DFT results

tetragonal GaMg<sub>5</sub>Sn (P4/mmm), gallium-site cadmium, 1 in 8 by SG4 → substitution energy 0.4 eV
Pb6Se5Te (P-3m1), Bi substituting for Pb (site 1 of 3), 1 in 18 by DFT-LDA (remark: doubtful: it includes the strain energy of another functional's geometry) → substitution energy 0.8 eV
Cd2HgSeTe2 (C2), As substituting for Te, 1 in 8 by DFT (PBEsol) → substitution energy 1.0 eV
RbLaTl₂I₆ (R3), Cd at the Tl position (site 1 of 2), 1 out of 6 by SevenNet-0 (machine-learned potential) (remark: doubtful: it relaxed to a cell whose proportions differ from the given one's by over 8%) → substitution energy 1.0 eV
L21 AlCo<sub>2</sub>Nb, niobium-site tin, 1 in 8 by DFT (PBEsol) → substitution energy 0.8 eV
Ca3Ru4Ge4 (I-43m), Si substituting for Ge, 1 in 12 by BEEF-vdW (remark: doubtful: it includes the strain energy of another functional's geometry) → substitution energy -0.4 eV
Ta4ZnC2P (P-6m2), In substituting for Zn, 1 in 4 by mBEEF (remark: doubtful: it includes the strain energy of another functional's geometry) → substitution energy -0.2 eV
tetragonal MgTe<sub>4</sub>Y<sub>2</sub> (I4<sub>1</sub>/amd), tellurium-site phosphorus, 1 in 16 by vdW-DF-C09 (remark: doubtful: it includes the strain energy of another functional's geometry) → substitution energy 1.5 eV
monoclinic Ir<sub>2</sub>RhTe<sub>6</sub> (C2/m), iridium-site bismuth, 1 in 12 by hybrid DFT (HSE06) (remark: doubtful: it includes the strain energy of another functional's geometry) → substitution energy 2.7 eV
chalcopyrite CuAlS2 (I-42d), Pb substituting for Al, 1 in 8 by PET-OMat-S (machine-learned potential) → substitution energy 2.8 eV
monoclinic AuCuF<sub>5</sub> (C2/c), copper-site lithium, 1 in 4 by optB88-vdW (remark: doubtful: it includes the strain energy of another functional's geometry) → substitution energy -2.7 eV
cubic Au<sub>3</sub>NbTe<sub>4</sub> (P-43m), tellurium-site arsenic, 1 in 16 by DFT (PBEsol) (remark: doubtful) → substitution energy 0.6 eV
cubic indium germanate, indium-site phosphorus, 1 in 8 by DFT (r2SCAN) → substitution energy 2.6 eV
orthorhombic Mg<sub>2</sub>S<sub>2</sub>SeZn (Cmc2<sub>1</sub>), zinc-site bismuth, 1 in 8 by BLYP (remark: doubtful: it includes the strain energy of another functional's geometry) → substitution energy 3.0 eV
Ti₂MnIr₂NiAl₂ (P4̄m2), platinum substitutional on iridium (site 1 of 2), 1 out of 8 by r2SCAN+SOC → substitution energy 0.1 eV
tetragonal AlGaS<sub>4</sub>Zn (I-4), zinc-site boron, 1 in 5 by DFT-LDA (remark: doubtful: it includes the strain energy of another functional's geometry) → substitution energy 3.2 eV
Ba2LuTaO6 (Fm-3m), W substituting for Ta, 1 in 4 by DFT (r2SCAN) → substitution energy 3.7 eV
double perovskite strontium aluminum tantalate, tantalum-site selenium, 1 in 4 by MACE-MPA-0 (machine-learned potential) → substitution energy 9.5 eV
rhombohedral F<sub>6</sub>RuTl (R-3), ruthenium-site cobalt, 1 in 4 by DFT (r2SCAN) (remark: doubtful) → substitution energy 2.2 eV
cubic Li<sub>3</sub>Tl (Fm-3m), thallium-site tin, 1 in 8 by DFT (r2SCAN) → substitution energy -0.7 eV
tetragonal AsCa<sub>2</sub>K<sub>2</sub>P (P4mm), arsenic-site sulfur, 1 in 4 by WC (remark: doubtful: it includes the strain energy of another functional's geometry) → substitution energy -0.7 eV
tetragonal zinc orthotitanate, titanium-site gallium, 1 in 4 by r2SCAN+D3(BJ) → substitution energy 5.6 eV
orthorhombic silver aluminate, silver-site cadmium, 1 in 8 by GAM (remark: doubtful: it includes the strain energy of another functional's geometry) → substitution energy -0.4 eV
PbHg3Te4 (P-43m), In substituting for Pb, 1 in 4 by MACE-MPA-0 (machine-learned potential) → substitution energy -0.3 eV